First-principles data

According to HSE06@PBE, A-type Lu2O3 (P-3m1) has a calculated energy gap of 5.77 eV. When Lu2O3 (Ia-3) is measured, the band gap is 5.5 eV.

At the HSE06@PBE level, rhombohedral BiOF (R-3m) (-2.4% biaxial strain in the (0001) plane) shows a calculated energy gap of 4.09 eV. Experimentally, unstrained BiOF (P4/nmm) has a band gap of 3.6 eV (direct).